Cd2PbSe2Te [Immm] / TM / calculated electronic band gap 0.00 eV
AgLi2Sb [Amm2] / PET-MAD-S 1.6 (machine-learned potential) (remark: without LO-TO splitting) / maximum zone-center phonon frequency (no LO-TO splitting) 315 cm^-1
ZrTi7Au2Ag2 [I4mm] / LAK / density of states N(E) averaged over approximately EF ± 0.4 eV 0.615 states/eV per atom
SnTi2BaO6 [P4/mmm] / DFT-r2SCAN (remark: doubtful) / orientationally averaged effective hole mass (harmonic average) 1.478 m0
Lu3CAs [Cmcm], constrained to the Sc3CAs lattice / DFT-HSE06 / calculated electronic band gap 0.00 eV
NaCl-type CdSe, +3.6% [110]/[001] shear strain / AM05 / density of states N(E) averaged over approximately EF ± 0.2 eV 0.307 states/eV per atom / ⟨vF⟩ 4.015 10⁵ m/s
TlAgBr2Cl2 [Cm] / HSE06+D3 (remark: doubtful) / orientationally averaged effective hole mass (harmonic average) 1.425 m0
LiGeBiSe3 [P3m1], 50% unlike-species pairs, P3m1 ordering / DFT-HSE06 / energy per atom referenced to the P3m1-ordered phase with 33% unlike pairs -0.976 meV per atom
ZnN3 [P21/c] / revM06 / calculated electronic band gap 3.94 eV
orthorhombic AlKO2, (001) in-plane biaxial strain of +1.6%, no out-of-plane cell relaxation / DFT-PBEsol (remark: without LO-TO splitting) / maximum zone-center phonon frequency (no LO-TO splitting) 881 cm^-1
WMoZrO8 [Cm], ε_[010] = +1.5%, uniaxial / DFT-HSE06 (remark: doubtful) / orientationally averaged effective hole mass (harmonic average) 1.848 m0
InGa3Sb3As [R3m] / M05 / calculated minimum direct band gap 1.141 eV